Simulation summary

Within PBEsol, the band of the rock of CH3 bonded to Si (mixed with the antisymmetric Si-C stretch of CH3 bonded to Si; Si-C stretch of CH3 bonded to Si; the 3rd highest in wavenumber of 3 such; 2 modes per cell) at the reacting site after the step O-H* + SiMe3(NMe2) → O-SiMe3* + HNMe2 on 4H-SiC(0001) with 1 ML of OH atop the surface Si atoms (cell covering 1.0 square nanometres) (remark: an idealized termination; the product may have lower forms) is found to have a mean harmonic wavenumber weighted by IR intensity of 646 cm-1.
Within rev-vdW-DF2, the band of the umbrella of CH3 bonded to N (6 modes per cell) at the reacting site after the step S-H* + Hf(NMe2)4 → S-Hf(NMe2)3* + HNMe2 on Ge(100)-(2×1) with 0.5 ML SH and 0.5 ML H (one of each on every dimer, SH all on one side of the row) (cell covering 1.3 square nanometres) (remark: the product may have lower forms) is found to have a mean harmonic wavenumber weighted by IR intensity of 1408 cm-1.
A gain peak (mostly the C-C stretch of CH bonded to two C and Ru) in the infrared difference spectrum (after less before, reacting groups only, field normal to the surface, 20 cm-1 line width) of the step RuCp2 → Ru(C5H5)* + C5H5* on adsorbate-free W(110) (cell covering 1.1 square nanometres) was studied in r2SCAN+rVV10 (remark: such values missed their lab check in r2SCAN+rVV10; the product may have lower forms), where its harm. freq. equals 1131 cm-1.
Within r2SCAN, a silicon–aluminum defect pair (Si_{Hf}–Al_{Si}) in hafnon (hafnium silicate) (charge -2, C1 symmetry, local vibrational mode: the 2nd highest of 2, mainly a stretch of O-Al, in a phonon gap) (remark: its lab check passed, but had no case like this) is found to have a harm. freq. of 825 cm-1 and a harmonic LVM frequency with one ¹⁶O located 1.73 Å from the defect Al replaced by ¹⁸O of 798 cm-1.
Within rev-vdW-DF2, the band of the antisymmetric deformation of SiH3 bonded to O (mixed with the bend of OH bonded to Ga and In; the higher in wavenumber of 2 such; one mode per cell) at the reacting site after the step O-H* + SiH3(NiPr2) → O-SiH3* + HNiPr2 on amorphous InGaZnO4 surface carrying 6.9 × 10¹⁴ OH/cm² (cell covering 1.2 square nanometres) (remark: such values missed their lab check in r2SCAN+rVV10; one small patch, and a learned potential made the glass; the product may have lower forms) is found to have a harm. freq. of 937 cm-1.
A vacancy–nitrogen defect pair (V_{Zn}–N_{O}) in wurtzite zinc oxide (charge +1, C1 symmetry, local vibrational mode: the 3rd highest of 3, in a phonon gap) was studied in PBEsol at r2SCAN's lattice (remark: its lab check passed, but had no case like this; the defect's name may not fit its relaxed structure), where its harm. freq. equals 320 cm-1.
Within r2SCAN+rVV10, the band of the bend of OH bonded to Si (mixed with the Si-O stretch of OH bonded to Si; motion of the slab's own bonds; one mode per cell) at the reacting site before the step O-H* + Hf(NEtMe)4 → O-Hf(NEtMe)3* + HNEtMe on alpha-cristobalite SiO2 (101) surface carrying 4.9 × 10¹⁴ single silanols/cm² (cell covering 1.6 square nanometres) (remark: such values missed their lab check in r2SCAN+rVV10) is found to have a harm. freq. of 983 cm-1.
The band of the twist of CH2 bonded to C and Si (mixed with the rock of CH3 bonded to C; the higher in wavenumber of 2 such; one mode per cell) at the reacting site after the step O-H* + Si(nPr)Cl3 → O-Si(nPr)Cl2* + HCl on hydroxylated (-111) surface of monoclinic HfO2 with 2.3 terminal OH/nm² and 2.3 bridging OH/nm² (cell covering 1.3 square nanometres) was studied in rev-vdW-DF2 (remark: such values missed their lab check in r2SCAN+rVV10; the product may have lower forms), where its harm. freq. equals 1201 cm-1.